First-principles data

r²SCAN run on TiPtSi [Pnma], no spin finished: formation energy = -1.07 eV per atom